1. ordered Sr0.5Ca0.5Sb2 (P-1, no. 2), ε_biax = +0.5% in the (001) plane: DFT-r2SCAN relative change in the (001) interplanar spacing -0.448 %
2. AlB2P2As (I-4m2, no. 119), ε_biax = +2% in the (001) plane: DFT-r2SCAN relative change in the (001) interplanar spacing -1.114 %
3. Sc2AlN3 (I4/mmm), -1% biaxial strain in the (001) plane: DFT-HSE06 relative change in the (001) interplanar spacing 0.690 %
4. ordered Mg0.25Cd0.25Zn0.5S (P-42m, no. 111), ε_biax = -1% in the (001) plane: DFT-HSE06 relative change in the (001) interplanar spacing 1.224 %
5. SrCaS2 (P4/mmm), +1.5% biaxial strain in the (001) plane: DFT-r2SCAN relative change in the (001) interplanar spacing -0.482 %
6. Ge13C (I-4m2, no. 119), ε_biax = -2% in the (001) plane: DFT-r2SCAN relative change in the (001) interplanar spacing 1.422 %
7. TaN (I41md), +1.6% biaxial strain in the (001) plane: DFT-r2SCAN relative change in the (001) interplanar spacing -0.701 %
8. MgCd2S2Se (I-4m2, no. 119), ε_biax = +0.8% in the (001) plane: DFT-r2SCAN relative change in the (001) interplanar spacing -1.234 %
9. SrRu2GeAs (I4mm, no. 107), ε_biax = +3% in the (001) plane: DFT-r2SCAN relative change in the (001) interplanar spacing -2.599 %
10. ordered CuIn0.5Ga0.5Te2 (I-42m, no. 121), ε_biax = +1% in the (001) plane: DFT-r2SCAN relative change in the (001) interplanar spacing -1.149 %
11. ordered Zr0.5Ti0.5PtSi (P-4m2, no. 115), ε_biax = -3% in the (001) plane: DFT-r2SCAN relative change in the (001) interplanar spacing 3.546 %
12. CuAlSe2 (P42/m), +1.5% biaxial strain in the (001) plane: DFT-HSE06 relative change in the (001) interplanar spacing -0.108 %